Calculated properties

amorphous 5:1:3 indium-gallium-zinc oxide, In atom (neighbours O at 2.10, 2.18, 2.19, 2.20, 2.24 and 2.35 Å; nearest metal In at 3.12 Å; 2.69 Å from the defect) at interstitial H (charge 0; as H on metal; nearest metals Zn at 1.8 Å, In at 2.0 Å, In at 2.7 Å, Zn at 2.9 Å and Zn at 3.6 Å) | LAK on r2SCAN geometries (remark: a learned potential made the glass; the structure isn't a minimum in HSE06; the isotropic part lacks core polarization; this form is never the stable one in HSE06) | isotropic ¹¹⁵In hyperfine coupling: -63.7 MHz | principal ¹¹⁵In hyperfine value (smallest in size): -62.2 MHz | principal ¹¹⁵In hyperfine value (middle in size): -63.9 MHz | principal ¹¹⁵In hyperfine value (largest in size): -65.1 MHz
gaseous GaH2(OEt), name: ethoxodihydridogallium | ωB97M-V//ωB97X-D3(BJ) (remark: not checked against measurements) | vertical ionization energy: 10.02 eV | adiabatic ionization energy: 9.16 eV | adiabatic electron affinity: 0.24 eV | anion vertical detachment energy: 1.11 eV
gaseous TiCl, name: titanium monochloride | CCSD(T)//ωB97X-D3(BJ) | vertical ionization energy: 7.05 eV
InGaZnO$_{4}$ in a low-density amorphous state at 4.75 g/cm³, In atom (bonded to 5 O; 2.80 Å from the defect) at interstitial H (charge -1; as H on metal; nearest metals In at 1.9 Å, In at 2.1 Å, In at 2.8 Å, In at 2.8 Å and Zn at 2.9 Å) | r2SCAN meta-GGA (remark: such values missed their lab check, which had only other elements; a learned potential made the glass; the structure isn't a minimum in HSE06; usually not the lowest form at this charge; the sign means little, as η is near 1) | quadrupole coupling C_Q of ¹¹⁵In: 286 MHz | field-gradient asymmetry η: 0.93
monoclinic hafnium dioxide (P2$_{1}$/c, monoclinic), interstitial iron ($\mathrm{Fe_{i}}$), charge +3, spin 3/2, about Ci symmetry, nucleus: O with 1 Fe at 1.81 Å and 3 Hf at 2.19 to 2.29 Å, 1.81 Å from the atom with the most spin, mean of 2 alike | HSE06 hybrid DFT | net p spin on the atom (in its PAW sphere): 0.045 electrons
β-gallia, silicon incorporated on the gallium sublattice ($\mathrm{Si_{Ga}}$), q = +1 defects at 1x10^20 cm^-3 on fourfold (tetrahedral) Ga sites, ignoring scattering from mobile carriers | PBEsol (partly with r2SCAN force constants) + T-matrix and Boltzmann transport (remark: the same calculation in r2SCAN missed its lab check on dopants that give free carriers) | mean phonon-defect scattering rate from the mass change alone (1.5 THz): 0.16 ns⁻¹ | mean phonon-defect scattering rate from the mass change alone (2 THz): 0.60 ns⁻¹ | mean phonon-defect scattering rate from the mass change alone (3 THz): 3.3 ns⁻¹ | mean phonon-defect scattering rate from the mass change alone (4 THz): 14 ns⁻¹ | mean phonon-defect scattering rate from the mass change alone (6 THz): 30 ns⁻¹
the reaction Rh(C2H4)2(Cp)* + O* → Rh(C2H4)2* + cyclo[CH(O)CHCHCHCH]* on Rh(211) | optB88-vdW//rev-vdW-DF2 (remark: this method puts whole depositions too far uphill; a pose with a barely broken bond is lower) | reaction energy (each species adsorbed separately): -0.73 eV
V_O defect decorated with H and F in the vicinity of the a-SiO$_{2}$-on-a-InGaZnO$_{4}$ interface (structural model 2), within non-crystalline SiO$_{2}$, 5.7 Å from interface no. 1 | HSE06 hybrid DFT (remark: one site in one model; not checked against measurements) | passivation reaction energy (negative if exothermic) exchanging atoms with H2 molecules and F2 molecules (Fermi level at mid-gap of amorphous InGaZnO4): -4.22 eV | passivation reaction energy (negative if exothermic) from HF (Fermi level at mid-gap of amorphous InGaZnO4): -1.31 eV
H$_{2}$S adsorbate on the clean (110) face of rutile-structured TiO$_{2}$, molecularly adsorbed at 0.87 per nm² | r2SCAN+rVV10 | net Bader charge on the adsorbate: 0.10 e | vacuum level shift on adsorption: -0.43 eV
Si(100)-(2×1) with each dimer carrying OH on one atom and H on the other, OH always on the same side of the row, reaction O-H* + SiMe3(NMe2) → O-SiMe3* + HNMe2 (first ligand exchange), slab model with a 1.18 nm² lateral cell | RPBE//r2SCAN+rVV10 (remark: not checked against measurements) | adsorption energy before reaction (negative if bound): 0.05 eV | reaction energy (from the separated reactants to the separated products): -0.58 eV | reaction energy (from the separated reactants to the adsorbed products, before desorption): -0.42 eV | desorption energy of the gaseous product: -0.16 eV
TiO$_{2}$:Al,Li (rutile, 1 Al_Ti + 1 Li_i in 8 f.u.), most stable of the configurations tested, unstressed P1 structure, axes as in ideal rutile with a ≤ b | PBEsol on r2SCAN+rVV10 geometries (remark: this method missed its lab check) | optical permittivity along a: 6.24 | optical permittivity along b: 6.38 | optical permittivity along c: 7.49
bare monoclinic ZrO2(-111), N atom (bonded to 2 C and Si, and to Zr of the surface; one of 2 alike) of intact adsorbed SiMe2(NMe2)2, coverage 0.75 per nm² | HSE06 ΔSCF on r2SCAN+rVV10 geometries (remark: its lab check passed, but had no case like this) | core-level N 1s binding energy (from the vacuum level of the adsorbate-free surface, calibrated to one measured line): 404.56 eV
B3-type AlN with Gd at 25% cation-site occupancy, no applied stress, one SQS realization with cell contents Al$_{36}$Gd$_{12}$N$_{48}$ | HSE06 on r2SCAN+rVV10 geometries (remark: not checked against measurements) | energy relative to the wurtzite phase: 114.5 meV per formula unit
amorphous 1:3:2 indium-gallium-zinc oxide, Ga atom (bonded to 4 O; 2.94 Å from the defect) at interstitial H (charge +1; as a hydroxyl; nearest metals Ga at 2.4 Å, Zn at 2.5 Å, Ga at 2.9 Å, In at 3.0 Å and In at 3.0 Å) | LAK on r2SCAN geometries (remark: such values missed their lab check; a learned potential made the glass) | quadrupole coupling C_Q of ⁷¹Ga: -15.0 MHz
reaction CH$_{3}$C(O)OOH + Ge(OH)$_{2}$(GeH$_{3}$)$_{2}$ → CH$_{3}$COOH + Ge(OH)$_{2}$(GeH$_{3}$)(OGeH$_{3}$) in aqueous solution, un-ionized molecules at 1 M in pure water, without explicit solvation | PBE0-D3(BJ)/SMD//B3LYP-D4 (remark: checked against only a few measurements) | Gibbs energy of reaction at 25 °C: -363.2 kJ/mol
an O vacancy near the interface of amorphous Al2O3 on bixbyite In2O3(001), 4.8 Å into the bixbyite In2O3 from interface 2, total charge 0, reaction: the O vacancy + H2 → 2 H on its cations | RPBE + transition-state theory with a kT/h prefactor (remark: one path at one site in one model; not checked against measurements) | log10 of the zero-point-corrected forward rate per second (at 125 °C): 5.9 | log10 of the zero-point-corrected forward rate per second (at 400 °C): 9.0 | log10 of the zero-point-corrected reverse rate per second (at 125 °C): -1.5 | log10 of the zero-point-corrected reverse rate per second (at 400 °C): 4.6